DFT results

- ordered Hf0.5Zr0.5O2 (#115): PBEsol volume 11 Å³ per atom
- MgSiSb2 (#166): PBEsol density 5.224 g/cm³, mean distance to the nearest neighbour 2.821 Å, lattice constant a 3.854 Å, lattice constant c 21.94 Å, mean distance from the Sb site to its 6 nearest neighbours 2.884 Å
- ordered Ga0.5Al0.5N (#31), +2.4% strain along the [100] axis, no transverse cell relaxation: PBE hole mass (harmonic mean over directions) 0.578 m_e, energy relative to the unstrained cell 6.635 meV/atom, uniaxial stress, positive in tension 7.932 GPa
- titanium tantalum molybdenum selenide Ti2TaMoSe8 (#25): PBEsol (remark: doubtful: it includes the strain energy of another functional's geometry) energy of formation -0.9 eV per atom
- ordered In0.5Al0.5N (#156), (0001) plane strained biaxially by +1%: PBEsol volume 13 Å³ per atom
- LiAg3I4 (C2/m): MACE-MPA-0 (machine-learned potential) bulk modulus 27 GPa
- palladium silicide Pd2Si (#225): LAK (remark: without LO-TO splitting) top optical phonon 286 cm⁻¹
- gallium selenide GaSe, nanosheet, +4% in-plane biaxial strain: r2SCAN energy relative to the unstrained cell 27.43 meV/atom, mean in-plane stress, positive in tension 3.384 N/m